α-Fe, Cd_Fe center / DFT (PBEsol) (remark: the same calculation in RPBE missed its lab check) / diagonal component of the isotropic elastic dipole tensor, P_11 = P_22 = P_33 (positive for lattice expansion) 10.3 eV
O interstitial at SiO2/4H-SiC interfaces on the two polar faces, 0.7 Å into the amorphous SiO2 from interface 1, the Si face, (0001), of 4H-SiC against SiO2, bonded to 1 C + 1 Si at charge +2, bonded to 1 Si at charge -2 / TASK (remark: one site in one model; one charge is only metastable; the same calculation in HSE06 missed its lab check) / position of the 0/-1 charge transition level relative to the valence-band maximum of 4H-SiC 3.23 eV / position of the 0/-2 charge transition level relative to the valence-band maximum of 4H-SiC 3.12 eV / position of the -1/-2 charge transition level relative to the valence-band maximum of 4H-SiC 3.01 eV
a shorted capacitor of tetragonal (P42/nmc) ZrO2 (100) between Ni(001) electrodes, 8 cation planes thick, clamped to the polar phase's lattice, pseudocubic indices, fourfold axis in the plane along the polar phase's long axis, fcc Ni strained to fit the film, abrupt single-domain model / r2SCAN+rVV10 (remark: not checked against measurements) / second in-plane principal strain ε_2 of the electrode lattice-matched to the film (tension positive) -2.8 % / first principal strain ε_1 of the electrode lattice-matched to the film (tension positive) 1.3 %
zinc-blende GaP [F-43m], N on P's site next to a vacancy of P, charge -1, atom: P with 4 Ga at 2.34 to 2.44 Å, 3.8 Å from the defect / HSE06 ΔSCF on r2SCAN geometries (remark: such values missed their lab check, which had only other elements; one k-point can split like atoms by about 0.3 eV) / change in phosphorus 2p binding energy from its perfect-crystal value -0.49 eV
gas-phase WOF4···Al(C2H5)3 adduct formed prior to ligand exchange to WO(C2H5)F3 and Al(C2H5)2F, multiplicity = 1 / ωB97X-D3(BJ) / distance between the Al and F atoms that become bonded in the reaction 2.10 Å / MBO(Al–F) for the bond formed during the reaction 0.21
(110) surface of germanium with one H atop every top-layer Ge atom, etch step (*Ge)(*GeH)GeF2 + F(g) → (*GeH)GeF3 + *Ge• (F• breaking the Ge-Ge back bond; once the site has reacted with 1 HF), simulation cell with a 1.36 nm² cross-section parallel to the surface / r2SCAN+rVV10 / ZPVE correction to ΔE_rxn (product relative to separated reactants) 0.05 eV
H_i in a-Sn-Zn-O (Sn:Zn = 1:1), independent structural model 2 with 155 atoms / r2SCAN + transition-state theory (remark: a learned potential made the glass; not checked against measurements) / proton-to-deuteron diffusion coefficient ratio at 100 °C 1.0 / proton-to-deuteron diffusion coefficient ratio at 200 °C 1.1 / proton-to-deuteron diffusion coefficient ratio at 300 °C 1.1 / proton-to-deuteron diffusion coefficient ratio at 400 °C 1.2
hexagonal GaN [P63mc, hexagonal], Ga-site Co at an a-type TED, Burgers vector 1/3⟨11-20⟩, line along [0001], glide plane (1-100), core structure: 8 ring, one defect per 10.4 Å of line / r2SCAN meta-GGA (remark: this method missed its lab check in Si; the clean core has a lower form, which was corrected for) / defect–dislocation binding energy for q = -1, positive for attraction 0.89 eV / defect–dislocation binding energy for q = 0, positive for attraction 1.09 eV
Si3N4/GaN (polar faces), Si atom (bonded to 1 O at 1.64 Å and 3 N at 1.75 to 1.80 Å; bonded to the added O; 1.0 Å into the amorphous Si3N4 from the interface at the N face (000-1) of GaN) at a Si dangling bond (backed by three N) with added OH (charge 0; 1.4 Å into the amorphous Si3N4 from the interface at the N face (000-1) of GaN) in a stack / HSE06 ΔSCF (remark: atoms' shifts narrowly missed their lab check; one small model of the interface; the frozen core made Si's shifts 12% too large in test molecules) / Si 2p chemical shift from the average binding energy in the bulk-like region of the amorphous Si3N4 in the absence of the defect 0.26 eV
monoclinic ZrO2 [P21/c, monoclinic], nearest-neighbor C_O–Ca_Zr pair, charge state -1, 3-fold coordinated O site, C1 symmetry / r2SCAN meta-GGA / carbon–oxygen bond distance in the defect center 1.440 Å / net μ_spin 1 μ_B
bare, unpassivated (0001) surface of the α polymorph of Al2O3, surface O atom (bonded to Al, and to W of the adsorbate; 0.5 Å above the adsorbate-free surface's top heavy atom) beside the adsorbed product of the step WF5* → WF4* + F* (earlier: WF6 dissociates at its bond to F), surface coverage 0.73 nm⁻² / PBEsol ΔSCF on r2SCAN+rVV10 geometries (remark: its lab check passed, but had no case like this; the product may have lower forms; less sure, as electrons probably drifted into a level that the hole pulls down) / BE(O 1s) relative to E_vac of the surface prior to adsorption (single-line experimental calibration) 537.47 eV / O 1s core-level shift with respect to the substrate line 2.00 eV
second intermediate in the aqueous cleavage of the Si-Sb bond of SiH2(OH)-SbH2 (a cluster model of antimony-doped silicon) by acid hydrolysis with H3O⁺, 3 further explicit waters, etchant at 1 mol/L, associative path; at this point: adduct / ωB97M-V/SMD//B3LYP-D4 / Wiberg bond index (WBI) for the Si-Sb bond to the departing group 0.73 / IAO partial charge of the central Si 1.05 e / IAO charge on the leaving Sb 0.70 e